According to DD-r2SCANH, an Al substitutional on Cu (AlCu) in RaCuB₂O₅ (space group C2) (Al doping level: 12.5%) (remark: doubtful: the k-mesh, or the interpolation on it, may be too coarse) has a calculated electronic gap between occupied and empty levels of 0.654 eV.

At the PBE0-1/3 level, Ba2CuTeO6 (space group C2/m) shows a calculated electronic gap between occupied and empty levels of 4.885 eV and a largest on-site spin moment of 0.799 μB.